Calculated properties

Calculations on Li₂GeTe₃ (space group Cm, no. 8) (ordered variant in Cm) with PBEsol yield a density of 4.923 g/cm³, a mean distance to the nearest neighbour of 2.721 Å, a lattice constant a of 6.793 Å, a lattice constant b of 12.58 Å, a lattice constant c of 7.967 Å and a β of the conventional cell of 111.6 °.
Calculations on Xe (space group Fm3̄m, no. 225) (under 4 GPa) with r2SCAN+D3(BJ) yield a calculated smallest direct gap of 7.333 eV. Experimentally, Xe (solid, Fm-3m) at ambient pressure has a band gap of 9.28 eV (exciton absorption spectrum).